First-principles data

Compound & Symmetry & Case & Method & Remark & Highest zone-center phonon frequency [cm⁻¹] \\
\hline
beryllium zinc oxide (BeZn3O4) & I-42m & at 7.5 GPa & SevenNet-0 (machine-learned potential) & without LO-TO splitting & 695 \\